Formula  Space group  Method  Remark  Spin contribution to the Tm magnetic moment [Bohr magnetons]  expt.
hcp Tm  P63/mmc  revPBE+D3  4f moments left out  0.00  ordered moment 7 μB (hexagonal, for Tm, neutron diffraction)